Calculations on intermetallic Nb3VAu2 [C2/m] with r2SCAN+rVV10 yield a density of states within about 0.4 eV of the Fermi level of 0.674 states/eV per atom and an energy relative to the Amm2 order of 1.013 meV/atom.

Calculations on iron cobalt aluminum silicide (Fe2Co2Al3Si) [P4/mmm] with MS-PBEl yield a density of states within about 0.2 eV of the Fermi level of 0.573 states/eV per atom, a spin polarisation near the Fermi level of -23.91 % and a largest spin moment on one atom of 0.455 μB.

Calculations on CaSnO2 [Pmmn] with sX-LDA yield a theoretical smallest direct gap of 1.005 eV and a median energy of the optical transitions of 1.791 eV.

Calculations on La2VNiO6 [R-3] (-1% biaxial strain in the (0001) plane) with r²SCAN (remark: not the ground state) yield a lattice constant a of 5.515 Å, a lattice constant c of 13.28 Å, a density of 6.888 g/cm³, a mean distance to the nearest neighbour of 2.028 Å, a shortest distance from La to its first shell of neighbours of 2.402 Å and a longest distance from La to its first shell of neighbours of 2.402 Å.